{"compound": "inverse trirutile Cr2WO6", "method": "r²SCAN", "net magnetization [μB/atom]": 0.00}
{"compound": "orthorhombic TiNb4In", "space_group": "Cmmm", "method": "r²SCAN", "remark": "the magnetic order is undecided", "net magnetization [μB/atom]": 0.00}